formula; symmetry; functional; V/N [Å³/atom]
NiCu₂Al; P2/m; GGA-PBEsol; 12
YScSb2; P4/mmm; GGA-PBE; 28